Sc6MoAs2 [P-62m, hexagonal], tantalum replacing scandium (Ta_Sc) (12-fold site), 1 out of 18 / SevenNet-l3i5 (machine-learned potential) / substitution energy E_sub: 0.4 eV
B11 TiAu, bismuth replacing titanium (Bi_Ti), 1 out of 16 / HSE06 / substitution energy E_sub: 1.9 eV